Relaxed structures from a DFT study of an O vacancy near the interface of HfO2/SiO2 on Si0.75Ge0.25(001) strained to Si

They can include metastable forms and reference structures, such as a clean host or a free molecule. Learned potentials proposed many of the starting structures, and made any amorphous part.

A reaction's end (Ge22H6Hf33O130Si100), relaxed in r2SCAN:
291
Lattice="10.8885 0 0 0 10.8885 0 1.0626 -0.3853 38.1647" pbc="T T T"
O 2.837 2.781 0.08
O 8.305 8.151 0.126
Si 4.046 3.875 0.223
Si 9.474 9.283 0.2
Si 1.59 1.762 0.33
Si 1.996 7.071 0.294
Si 4.064 9.405 0.284
Si 7.202 6.993 0.401
Si 7.501 1.815 0.488
Si 9.139 3.587 0.488
Ge 2.822 0.072 1.547
Si 0.24 8.151 1.502
Si 8.513 0.065 1.637
Si 5.673 2.788 1.61
Si 3.068 5.521 1.64
Ge 5.584 8.195 1.631
Ge 8.299 5.405 1.737
Ge 0.063 2.769 1.767
Si 4.289 1.393 2.942
Ge 1.552 4.228 3.001
Si 9.802 6.807 2.966
Si 1.513 9.538 2.974
Ge 7.015 9.63 2.972
Si 6.909 4.108 3.137
Si 4.329 6.823 3.113
Si 9.76 1.311 3.179
Si 5.608 0.059 4.378
Si 8.338 2.732 4.433
Ge 2.927 2.754 4.363
Si 0.196 5.526 4.439
Si 2.905 8.218 4.374
Ge 8.397 8.178 4.353
Si 0.252 -0.027 4.475
Si 5.644 5.49 4.519
Si 1.581 1.387 5.81
Si 6.967 1.388 5.761
Si 4.251 4.125 5.792
Si 9.726 4.117 5.786
Si 7.034 6.85 5.829
Si 1.558 6.874 5.762
Si 9.734 9.539 5.782
Si 4.278 9.568 5.774
Ge 8.348 0.024 7.144
Si 2.959 0.063 7.175
Ge 5.604 2.739 7.156
Si 0.201 2.754 7.166
Ge 2.895 5.501 7.168
Si 8.401 5.495 7.18
Si 5.649 8.216 7.171
Ge 11.062 8.17 7.181
Si 9.727 1.393 8.533
Si 4.306 6.84 8.549
Si 4.282 1.394 8.599
Si 1.531 4.128 8.559
Ge 6.992 4.142 8.555
Si 9.714 6.822 8.611
Ge 1.561 9.592 8.556
Si 6.998 9.559 8.57
Si 11.027 0.031 9.924
Si 5.683 0.054 9.945
Si 2.931 2.815 9.916
Ge 8.355 2.721 9.964
Si 5.616 5.49 9.953
Si 11.082 5.468 9.964
Ge 2.955 8.194 9.965
Si 8.35 8.211 9.955
Si 1.532 1.428 11.16
Si 9.696 4.131 11.31
Si 1.551 6.828 11.339
Si 6.969 6.853 11.292
Si 4.363 9.586 11.296
Si 6.995 1.368 11.413
Si 4.292 4.135 11.37
Si 9.684 9.576 11.366
Ge 2.945 0.128 12.516
Ge 11.047 2.689 12.6
Si 2.956 5.549 12.722
Ge 8.305 5.49 12.698
Si 11.087 8.211 12.687
Si 8.334 0.011 12.826
Si 5.646 2.753 12.776
Ge 5.676 8.219 12.756
Si 1.627 9.631 13.892
Ge 1.561 4.097 13.95
Si 4.276 1.343 14.085
Si 9.744 1.357 14.127
Si 9.724 6.868 14.058
Si 6.956 4.127 14.181
Si 4.219 6.94 14.181
Ge 7.028 9.548 14.366
Si 10.878 5.248 15.25
Si 0.54 0.209 15.335
Si 2.66 2.515 15.278
Si 8.665 3.008 15.384
Si 3.243 8.785 15.354
Si 5.04 10.432 15.414
Si 5.813 5.798 15.455
Si 8.255 7.845 15.621
O 1.569 1.402 15.8
O 9.775 4.147 15.822
O 7.055 6.775 15.867
H 0.722 5.914 16.345
O 3.162 3.286 16.619
O 8.085 2.255 16.714
O 11.178 10.25 16.729
H 5.269 -0.022 16.823
O 2.457 8.634 16.821
O 5.109 5.51 16.901
O 8.916 8.034 17.12
O 5.843 3.164 17.746
Si 1.268 9.35 17.683
Si 7.362 2.691 18.099
Si 2.673 3.456 18.148
O 1.328 4.331 18.206
Si 5.237 4.588 18.212
O 9.994 5.851 18.222
Si 9.785 7.462 18.369
O 11.219 8.225 18.387
O 9.997 3.143 18.665
H 7.93 3.868 18.714
O 2.589 1.987 18.794
H 10.59 2.384 18.761
O 1.986 10.277 18.808
O 3.798 4.338 18.894
Si 10.766 4.57 18.87
O 7.226 1.428 19.085
O 6.14 5.31 19.348
Si 2.063 0.752 19.681
O 8.993 7.726 19.788
O 11.418 1.192 20.039
O 6.634 10.008 20.162
Si 7.445 0.525 20.39
O 10.879 4.87 20.445
O 9.06 0.306 20.538
Si 6.439 5.105 20.924
O 2.921 0.565 21.027
Si 10.333 1.014 21.209
O 7.881 4.501 21.304
Si 9.204 7.977 21.376
Hf 5.987 8.742 21.492
O 5.3 4.128 21.578
O 6.389 6.611 21.565
O 10.372 8.952 21.708
O 7.023 1.189 21.793
O 3.255 5.73 21.818
O 10.049 2.423 22.032
Hf 9.786 4.469 21.98
O 4.12 8.206 22.025
O 9.354 6.575 22.24
O 7.859 8.529 22.217
O 2.872 3.114 22.323
Si 3.906 4.342 22.338
O 1.529 7.661 22.317
O 10.965 0.256 22.496
Si 2.997 7.153 22.524
O 5.364 10.256 22.736
Hf 3.162 1.012 22.943
O 11.324 4.803 23.319
Hf 0.678 9.212 23.277
Hf 7.595 6.593 23.447
O 2.563 9.937 23.435
Hf 6.571 0.815 23.689
O 4.909 1.941 23.748
O 1.587 1.786 23.865
O 3.853 4.58 23.998
O 6.481 4.983 23.967
Hf 10.433 1.517 24.119
O 8.408 1.943 24.142
O 8.883 4.828 24.093
O 5.876 7.586 24.124
O 3.339 7.185 24.2
Hf 1.864 3.798 24.333
Hf 4.423 9.17 24.275
O 11.453 7.808 24.818
Hf 10.433 6.008 24.893
O 8.71 7.405 24.928
O 10.648 10.581 24.894
O 6.211 10.111 25.048
Hf 7.512 3.577 25.148
Hf 5.047 5.907 25.126
O 3.712 0.312 25.203
O 11.011 3.048 25.413
O 1.383 5.455 25.634
O 6.591 1.64 25.699
Hf 4.553 2.175 25.88
O 2.725 2.98 26.053
O 5.597 3.988 26.07
Hf 2.157 7.291 26.164
O 3.718 8.747 26.183
O 6.686 6.263 26.471
O 3.767 5.998 26.654
O 8.604 9.741 26.664
O 9.788 5.975 26.763
Hf 6.819 -0.271 26.908
Hf 8.295 7.561 26.929
Hf 10.521 10.394 26.946
O 1.457 0.752 27.007
O 7.999 3.736 27.043
O 1.282 9.096 27.022
Hf 3.02 10.449 27.055
O 9.923 1.429 27.182
Hf 0.94 2.691 27.314
O 4.697 0.856 27.502
O 6.497 8.793 27.714
Hf 6.507 4.89 28.029
O 1.952 6.883 28.226
O 9.974 7.925 28.17
O 7.267 1.108 28.342
O 10.388 3.893 28.352
Hf 8.874 2.474 28.525
O 2.243 3.767 28.471
O 4.908 3.636 28.587
Hf 3.381 5.449 28.642
O 8.019 6.151 28.69
Hf 9.951 5.835 28.904
O 5.225 6.361 28.999
O 2.771 9.7 29.019
O 10.619 10.313 29.028
Hf 0.834 8.49 29.131
Hf 5.599 1.855 29.356
O 0.922 1.848 29.499
O 7.298 3.45 29.548
Hf 5.765 8.301 29.542
O 5.411 10.464 29.815
O 3.728 1.487 30.044
O 11.067 6.916 30.266
O 9.276 1.863 30.42
Hf 2.355 2.948 30.354
O 2.909 5.089 30.53
O 7.381 8.182 30.521
Hf 10.897 0.471 30.737
Hf 3.607 10.342 30.671
O 9.534 4.651 30.885
O 4.401 8.448 31.039
O 0.916 9.343 31.039
O 5.846 2.492 31.387
Hf 7.925 3.228 31.542
O 1.945 0.841 31.752
O 1.05 3.672 31.801
Si 10.572 4.488 32.105
Si 7.708 8.386 32.09
O 3.496 3.36 32.226
O 7.07 4.912 32.221
Hf 11.161 7.852 32.296
O 9.877 0.079 32.429
O 2.389 7.194 32.41
O 9.169 7.824 32.356
O 7.46 9.934 32.462
Hf 2.51 5.166 32.61
Si 4.83 2.585 32.665
O 7.801 1.689 32.774
O 11.23 5.796 32.773
O 3.209 9.821 32.849
O 6.495 7.574 32.905
O 4.262 1.099 33.034
Si 8.403 0.231 33.073
Si 2.747 0.46 33.141
O 4.719 5.925 33.089
Hf 4.05 7.934 33.111
O 9.748 3.572 33.203
Si 6.369 5.92 33.237
O 5.437 3.307 33.997
O 11.192 8.71 34.084
O 1.923 0.768 34.458
O 2.433 5.177 34.573
O 8.254 0.052 34.697
O 7.179 5.822 34.651
Si 9.97 3.422 34.866
O 3.41 7.59 34.967
O 11.498 2.872 35.201
O 8.777 2.495 35.404
O 9.631 4.902 35.407
O 9.252 7.458 35.39
O 3.48 2.533 35.474
Si 5.107 2.788 35.527
Si 10.751 8.127 35.516
Si 1.948 1.952 35.578
Si 8.482 6.048 35.609
Si 2.432 6.43 35.595
Si 7.797 1.227 35.707
O 6.184 1.554 35.661
O 11.813 6.961 35.873
O 5.44 3.784 36.777
O 10.811 9.202 36.765
O 1.851 1.268 37.044
O 2.841 5.863 37.066
O 7.87 5.977 37.111
O 8.12 0.768 37.213
H 5.779 9.595 37.243
H 10.7 3.637 37.334
O 4.012 7.922 37.969

A reaction's end (Ge22H6Hf33O130Si100), relaxed in r2SCAN:
291
Lattice="10.8885 0 0 0 10.8885 0 1.0626 -0.3853 38.1647" pbc="T T T"
O 2.839 2.771 0.08
O 8.307 8.141 0.127
Si 4.046 3.868 0.221
Si 9.473 9.277 0.199
Si 1.591 1.753 0.327
Si 1.996 7.062 0.293
Si 4.067 9.393 0.27
Si 7.202 6.985 0.399
Si 7.501 1.807 0.484
Si 9.141 3.575 0.479
Ge 2.825 0.059 1.533
Si 0.241 8.143 1.493
Si 8.512 0.057 1.631
Si 5.675 2.779 1.602
Si 3.068 5.512 1.635
Ge 5.583 8.185 1.623
Ge 8.301 5.393 1.726
Ge 0.063 2.759 1.76
Si 4.292 1.378 2.926
Ge 1.554 4.216 2.987
Si 9.806 6.794 2.95
Si 1.517 9.526 2.961
Ge 7.015 9.619 2.959
Si 6.913 4.095 3.127
Si 4.333 6.811 3.104
Si 9.763 1.298 3.17
Ge 2.928 2.739 4.342
Ge 8.398 8.163 4.331
Si 5.608 0.045 4.361
Si 8.341 2.717 4.42
Si 0.198 5.513 4.422
Si 2.907 8.204 4.361
Si 0.255 -0.043 4.46
Si 5.647 5.476 4.505
Si 6.969 1.37 5.742
Si 1.56 6.856 5.744
Si 1.586 1.372 5.788
Si 4.253 4.105 5.77
Si 9.732 4.103 5.766
Si 7.04 6.836 5.808
Si 9.735 9.52 5.759
Si 4.281 9.553 5.755
Ge 8.349 0.001 7.12
Si 0.207 2.737 7.141
Ge 5.603 2.717 7.132
Ge 2.9 5.48 7.144
Si 5.654 8.198 7.147
Si 2.962 0.048 7.15
Si 8.407 5.48 7.154
Ge 11.06 8.149 7.157
Si 9.731 1.373 8.498
Si 1.541 4.104 8.535
Ge 6.994 4.126 8.515
Si 4.313 6.819 8.519
Si 7 9.538 8.549
Ge 1.562 9.573 8.52
Si 4.285 1.371 8.578
Si 9.716 6.803 8.589
Si 5.68 0.025 9.924
Si 11.031 0.011 9.885
Ge 8.35 2.7 9.914
Si 2.942 2.793 9.896
Si 11.09 5.446 9.932
Si 5.626 5.468 9.92
Ge 2.958 8.175 9.92
Si 8.35 8.188 9.934
Si 1.542 1.393 11.125
Si 4.313 4.115 11.344
Si 9.695 4.098 11.254
Si 1.565 6.81 11.293
Si 6.97 6.824 11.272
Si 4.357 9.549 11.271
Si 9.688 9.563 11.328
Si 6.995 1.355 11.369
Ge 2.942 0.089 12.495
Ge 11.038 2.653 12.536
Si 11.099 8.194 12.629
Si 2.975 5.537 12.677
Ge 8.324 5.453 12.654
Ge 5.655 8.172 12.739
Si 8.328 0.004 12.775
Si 5.661 2.727 12.755
Ge 1.56 4.076 13.847
Si 1.625 9.588 13.871
Si 9.746 6.845 13.985
Si 4.278 1.315 14.051
Si 9.751 1.329 14.079
Si 6.997 4.09 14.16
Si 4.205 6.898 14.199
Ge 7.004 9.548 14.294
Si 2.629 2.494 15.184
Si 10.957 5.27 15.189
Si 0.525 0.167 15.3
Si 8.754 3.013 15.353
Si 5.829 5.735 15.433
Si 3.211 8.754 15.374
Si 5.026 10.403 15.395
Si 8.278 7.877 15.494
O 1.551 1.379 15.696
O 9.852 4.175 15.777
O 7.043 6.803 15.811
H 0.848 5.903 16.272
O 3.068 3.279 16.535
O 11.172 10.268 16.714
H 5.294 -0.042 16.794
O 8.324 2.325 16.766
O 2.408 8.622 16.826
O 5.232 5.363 16.917
O 9.01 8.095 16.939
H 7.404 6.49 17.383
Si 1.18 9.303 17.695
Si 2.563 3.274 18.075
O 6.578 3.544 18.2
O 1.023 3.817 18.191
O 10.258 5.863 18.155
O 7.87 6.357 18.233
Si 8.116 2.922 18.275
Si 5.319 4.553 18.316
Si 9.653 7.38 18.311
O 11.093 8.219 18.347
O 2.663 1.778 18.658
Si 10.402 4.338 18.697
O 3.824 4.084 18.758
H 7.189 6.329 18.924
O 1.886 10.174 18.877
O 7.843 1.653 19.25
O 5.793 5.528 19.545
Si 2.033 0.693 19.663
O 9.058 7.784 19.825
O 11.428 1.255 20.042
O 6.712 10.183 20.147
O 10.553 4.453 20.306
Si 7.624 0.624 20.473
O 9.156 0.177 20.822
O 2.915 0.568 21.011
Si 6.329 5.129 21.044
O 7.789 4.475 21.233
Si 10.453 0.998 21.282
Si 9.211 7.978 21.411
Hf 6.027 8.84 21.43
O 5.25 4.081 21.664
O 6.38 6.628 21.685
O 7.064 1.305 21.82
O 3.271 5.748 21.833
O 10.337 8.941 21.895
Hf 9.685 4.419 22.003
O 4.195 8.22 22.029
O 10.062 2.367 22.145
O 9.312 6.537 22.221
O 7.842 8.539 22.21
O 2.779 3.142 22.337
O 1.587 7.707 22.301
Si 3.844 4.338 22.381
O 11.223 0.284 22.518
Si 3.049 7.188 22.524
O 5.46 10.251 22.729
Hf 3.084 1.025 22.933
O 11.273 4.803 23.305
Hf 0.738 9.218 23.326
Hf 7.572 6.628 23.5
O 2.648 9.936 23.456
Hf 6.567 0.868 23.689
O 4.848 1.918 23.73
O 1.604 1.813 23.986
O 3.813 4.572 24.036
O 6.456 4.992 23.979
O 8.842 4.854 24.124
Hf 10.446 1.529 24.161
O 8.412 1.968 24.202
O 3.368 7.196 24.201
O 5.893 7.598 24.241
Hf 4.471 9.184 24.297
Hf 1.822 3.829 24.367
O 11.477 7.807 24.837
Hf 10.419 6.021 24.899
O 8.738 7.443 24.948
O 10.638 10.576 24.903
O 6.222 10.152 25.055
Hf 7.494 3.598 25.191
Hf 5.036 5.905 25.155
O 3.708 0.323 25.258
O 10.973 3.076 25.446
O 1.368 5.472 25.641
O 6.55 1.677 25.696
Hf 4.513 2.185 25.878
O 2.7 3.016 26.101
O 5.577 4.003 26.104
Hf 2.162 7.304 26.185
O 3.718 8.759 26.193
O 6.702 6.253 26.49
O 3.755 6.009 26.679
O 8.597 9.755 26.686
O 9.777 5.978 26.773
Hf 6.817 -0.255 26.918
Hf 8.296 7.572 26.943
O 1.447 0.758 27.024
O 1.283 9.105 27.039
Hf 10.518 10.398 26.961
O 7.988 3.743 27.081
Hf 3.018 10.46 27.076
O 9.914 1.431 27.198
Hf 0.934 2.698 27.341
O 4.682 0.897 27.528
O 6.485 8.81 27.716
Hf 6.503 4.905 28.064
O 1.942 6.889 28.242
O 9.973 7.934 28.177
O 7.257 1.123 28.349
O 10.379 3.898 28.372
Hf 8.869 2.477 28.543
O 2.223 3.785 28.505
O 4.891 3.671 28.633
Hf 3.378 5.455 28.667
O 8.018 6.163 28.716
Hf 9.948 5.84 28.914
O 5.22 6.383 29.014
O 2.766 9.701 29.043
O 10.613 10.318 29.043
Hf 0.831 8.496 29.146
Hf 5.586 1.871 29.361
O 0.915 1.852 29.515
O 7.289 3.453 29.567
Hf 5.759 8.321 29.55
O 5.404 10.474 29.823
O 3.72 1.495 30.064
O 11.058 6.923 30.278
O 9.267 1.864 30.439
Hf 2.348 2.954 30.373
O 7.377 8.195 30.526
O 2.905 5.101 30.554
Hf 3.604 10.351 30.688
Hf 10.89 0.473 30.752
O 9.525 4.654 30.897
O 4.401 8.458 31.056
O 0.906 9.347 31.054
O 5.839 2.492 31.4
Hf 7.916 3.228 31.556
O 1.936 0.843 31.766
O 1.041 3.676 31.817
Si 10.562 4.491 32.116
Si 7.699 8.39 32.097
O 3.486 3.362 32.242
O 7.059 4.915 32.227
Hf 11.151 7.854 32.304
O 9.868 0.078 32.441
O 2.38 7.199 32.422
O 9.158 7.828 32.367
O 7.448 9.938 32.47
Hf 2.499 5.17 32.623
Si 4.821 2.585 32.674
O 7.791 1.691 32.792
O 11.219 5.799 32.787
O 6.486 7.576 32.91
O 3.2 9.822 32.864
O 4.253 1.099 33.045
Si 8.394 0.23 33.081
O 4.71 5.928 33.101
Hf 4.042 7.936 33.121
Si 2.738 0.46 33.153
O 9.737 3.572 33.212
Si 6.36 5.923 33.242
O 5.432 3.306 34.005
O 11.187 8.712 34.092
O 1.912 0.767 34.469
O 2.422 5.174 34.585
O 8.246 0.046 34.705
O 7.173 5.823 34.655
Si 9.961 3.42 34.873
O 3.402 7.589 34.979
O 11.491 2.872 35.207
O 8.771 2.491 35.415
O 9.624 4.9 35.416
O 9.247 7.457 35.395
O 3.473 2.533 35.481
Si 5.1 2.786 35.53
Si 10.745 8.126 35.521
Si 1.941 1.953 35.583
Si 8.476 6.047 35.61
Si 2.424 6.428 35.602
Si 7.788 1.223 35.711
O 6.176 1.55 35.669
O 11.806 6.962 35.886
O 5.436 3.784 36.779
O 10.804 9.205 36.767
O 1.845 1.266 37.047
O 2.833 5.852 37.071
O 7.861 5.974 37.112
O 8.112 0.757 37.215
H 5.783 9.579 37.228
H 10.706 3.628 37.329
O 4.014 7.91 37.963

A reaction's end (Ge22H6Hf33O130Si100), relaxed in r2SCAN:
291
Lattice="10.8885 0 0 0 10.8885 0 1.0626 -0.3853 38.1647" pbc="T T T"
O 2.859 2.782 0.082
O 8.33 8.149 0.13
Si 4.065 3.879 0.219
Si 9.494 9.286 0.198
Si 1.61 1.765 0.332
Si 2.019 7.077 0.291
Si 4.091 9.408 0.283
Si 7.222 6.995 0.404
Si 7.522 1.82 0.487
Si 9.165 3.591 0.487
Ge 2.85 0.076 1.546
Si 0.267 8.16 1.5
Si 8.538 0.071 1.636
Si 5.699 2.797 1.609
Si 3.093 5.527 1.638
Ge 5.611 8.201 1.635
Ge 8.326 5.409 1.738
Ge 0.089 2.777 1.77
Si 4.319 1.398 2.942
Ge 1.583 4.233 3.002
Si 9.833 6.812 2.965
Si 1.543 9.543 2.975
Ge 7.045 9.636 2.974
Si 6.939 4.112 3.14
Si 4.358 6.826 3.114
Si 9.789 1.314 3.179
Si 5.641 0.067 4.379
Si 8.372 2.736 4.435
Ge 2.961 2.761 4.364
Si 0.23 5.534 4.439
Si 2.938 8.223 4.376
Ge 8.431 8.185 4.354
Si 0.286 -0.02 4.476
Si 5.678 5.497 4.52
Si 1.618 1.394 5.811
Si 7.004 1.391 5.765
Si 4.289 4.13 5.795
Si 9.763 4.123 5.786
Si 1.594 6.879 5.765
Si 7.071 6.856 5.831
Si 9.771 9.545 5.783
Si 4.314 9.574 5.775
Ge 8.388 0.03 7.149
Si 2.999 0.071 7.175
Ge 5.646 2.746 7.159
Si 0.242 2.763 7.168
Ge 2.937 5.51 7.172
Si 8.442 5.502 7.181
Ge 0.212 8.177 7.182
Si 5.69 8.223 7.174
Si 9.769 1.403 8.535
Si 4.326 1.4 8.6
Si 1.576 4.135 8.563
Ge 7.036 4.149 8.556
Si 4.351 6.848 8.555
Si 9.757 6.829 8.614
Ge 1.604 9.597 8.555
Si 7.042 9.561 8.577
Si 11.073 0.039 9.92
Si 5.73 0.061 9.947
Si 2.983 2.825 9.918
Ge 8.402 2.735 9.969
Si 5.666 5.499 9.959
Si 11.131 5.481 9.967
Ge 3.002 8.206 9.968
Si 8.393 8.209 9.965
Si 1.587 1.429 11.152
Si 9.747 4.145 11.313
Si 1.604 6.839 11.344
Si 7.019 6.847 11.314
Si 4.414 9.593 11.302
Si 7.04 1.379 11.414
Si 4.346 4.145 11.378
Si 9.732 9.584 11.361
Ge 3.002 0.143 12.519
Ge 11.11 2.699 12.582
Ge 8.363 5.487 12.729
Si 3.016 5.564 12.73
Si 11.141 8.228 12.684
Si 8.38 0.018 12.816
Si 5.697 2.762 12.788
Ge 5.721 8.222 12.769
Ge 1.621 4.101 13.938
Si 1.687 9.644 13.889
Si 4.321 1.362 14.099
Si 9.806 1.365 14.094
Si 9.782 6.9 14.066
Si 7.015 4.107 14.219
Si 4.273 6.946 14.213
Ge 7.073 9.567 14.362
Si 10.939 5.261 15.22
Si 0.593 0.237 15.311
Si 2.713 2.542 15.303
Si 8.749 2.979 15.402
Si 3.286 8.803 15.372
Si 5.088 10.446 15.42
Si 5.895 5.806 15.466
Si 8.311 7.889 15.626
O 1.618 1.426 15.799
O 9.823 4.167 15.781
O 7.131 6.793 15.868
H 0.81 5.875 16.326
O 3.21 3.312 16.65
O 11.197 10.277 16.69
H 5.326 -0.009 16.826
O 8.345 2.182 16.785
O 2.485 8.681 16.833
O 5.24 5.491 16.934
O 8.951 8.121 17.126
O 6.163 3.192 17.685
Si 1.298 9.429 17.677
Si 7.495 2.402 18.142
H 10.349 3.448 18.114
Si 2.784 3.53 18.198
Si 5.447 4.538 18.205
O 10.123 5.972 18.163
O 1.59 4.599 18.348
Si 9.834 7.554 18.371
O 11.245 8.347 18.43
Si 10.901 4.643 18.717
O 2.54 2.092 18.849
O 2.009 10.389 18.766
O 7.091 1.054 18.904
O 4.048 4.226 18.919
H 8.222 4.204 19.193
O 8.309 3.249 19.27
O 6.379 5.2 19.365
Si 2 0.832 19.689
O 9.02 7.704 19.789
O 11.351 1.217 20.043
O 6.596 9.845 20.219
O 10.718 4.682 20.318
Si 7.372 0.385 20.356
O 8.997 0.287 20.517
O 2.858 0.602 21.032
Si 6.382 5.101 20.984
Si 10.267 1.006 21.194
Si 9.221 7.955 21.381
O 6.204 6.612 21.541
O 5.236 4.106 21.562
O 7.803 4.684 21.607
Hf 5.916 8.682 21.606
O 6.926 1.134 21.716
O 10.347 8.983 21.691
O 3.208 5.73 21.83
O 9.969 2.404 22.042
Hf 9.797 4.437 21.977
O 4.009 8.228 22.024
O 7.848 8.42 22.212
O 2.825 3.116 22.345
O 9.449 6.569 22.258
Si 3.857 4.343 22.355
O 1.446 7.625 22.363
O 10.897 0.258 22.496
Si 2.927 7.15 22.544
O 5.244 10.29 22.754
Hf 3.132 0.994 22.942
O 11.309 4.774 23.292
Hf 11.508 9.218 23.292
Hf 7.596 6.499 23.362
O 2.499 9.935 23.457
Hf 6.515 0.817 23.657
O 4.869 1.957 23.753
O 1.55 1.764 23.869
O 3.824 4.587 24.009
O 6.441 4.965 23.997
O 5.841 7.588 24.038
Hf 10.39 1.509 24.115
O 8.355 1.914 24.121
O 8.872 4.78 24.108
O 3.296 7.192 24.216
Hf 1.837 3.774 24.341
Hf 4.364 9.179 24.299
O 11.395 7.815 24.843
Hf 10.4 5.999 24.871
O 8.639 7.339 24.892
O 10.61 10.574 24.896
O 6.196 10.108 25.02
Hf 7.481 3.556 25.148
Hf 5.026 5.931 25.124
O 3.695 0.295 25.214
O 10.98 3.039 25.413
O 1.349 5.451 25.613
O 6.553 1.631 25.691
Hf 4.527 2.177 25.888
O 2.693 2.969 26.058
O 5.567 3.987 26.092
Hf 2.116 7.281 26.167
O 3.69 8.736 26.205
O 6.629 6.281 26.482
O 3.73 5.989 26.649
O 8.58 9.716 26.641
O 9.762 5.975 26.747
Hf 8.267 7.54 26.899
Hf 10.493 10.38 26.948
Hf 6.807 10.613 26.883
O 1.426 0.743 27.01
O 7.969 3.732 27.041
O 1.258 9.093 27.03
Hf 2.993 10.445 27.07
O 9.89 1.416 27.18
Hf 0.908 2.682 27.317
O 4.664 0.862 27.509
O 6.462 8.806 27.708
Hf 6.471 4.883 28.025
O 1.914 6.871 28.226
O 9.949 7.92 28.16
O 7.24 1.099 28.329
O 10.356 3.888 28.346
Hf 8.843 2.467 28.521
O 2.211 3.766 28.47
O 4.875 3.635 28.604
Hf 3.354 5.445 28.64
O 7.993 6.145 28.675
Hf 9.924 5.834 28.893
O 5.197 6.362 28.998
O 2.747 9.693 29.027
O 10.588 10.307 29.03
Hf 11.692 8.484 29.132
Hf 5.575 1.842 29.355
O 0.9 1.843 29.502
O 7.271 3.443 29.546
Hf 5.747 8.301 29.537
O 5.389 10.467 29.824
O 3.703 1.481 30.049
O 11.033 6.913 30.265
O 9.249 1.854 30.417
Hf 2.336 2.947 30.352
O 2.884 5.086 30.531
O 7.363 8.182 30.52
Hf 10.875 0.467 30.738
Hf 3.585 10.338 30.678
O 9.514 4.641 30.886
O 4.386 8.445 31.039
O 0.892 9.337 31.04
O 5.829 2.482 31.387
Hf 7.904 3.222 31.539
O 1.923 0.832 31.759
O 1.034 3.665 31.802
Si 10.554 4.481 32.103
Si 7.69 8.386 32.089
O 3.481 3.358 32.226
O 7.057 4.908 32.226
Hf 11.142 7.845 32.295
O 9.86 0.078 32.433
O 2.374 7.188 32.409
O 9.151 7.825 32.36
O 7.443 9.934 32.465
Hf 2.492 5.161 32.611
Si 4.813 2.579 32.665
O 7.785 1.689 32.78
O 11.214 5.79 32.771
O 6.48 7.571 32.906
O 3.193 9.815 32.853
O 4.243 1.095 33.037
Si 8.386 0.23 33.076
Si 2.729 0.454 33.145
O 4.708 5.92 33.095
Hf 4.038 7.927 33.107
O 9.739 3.566 33.208
Si 6.359 5.918 33.242
O 5.428 3.298 33.995
O 11.187 8.703 34.083
O 1.915 0.764 34.469
O 2.421 5.177 34.575
O 8.243 0.05 34.701
O 7.174 5.825 34.655
Si 9.966 3.42 34.868
O 3.401 7.591 34.966
O 11.494 2.87 35.207
O 8.775 2.493 35.411
O 9.627 4.9 35.41
O 9.25 7.458 35.395
O 3.477 2.534 35.479
Si 5.104 2.787 35.527
Si 10.75 8.125 35.518
Si 1.946 1.952 35.584
Si 8.48 6.048 35.611
Si 2.427 6.43 35.596
Si 7.794 1.226 35.713
O 6.181 1.553 35.67
O 11.809 6.959 35.883
O 5.446 3.79 36.772
O 10.817 9.207 36.762
O 1.859 1.271 37.053
O 2.85 5.869 37.067
O 7.876 5.979 37.118
O 8.125 0.769 37.218
H 5.809 9.597 37.244
H 10.728 3.646 37.336
O 4.042 7.923 37.967
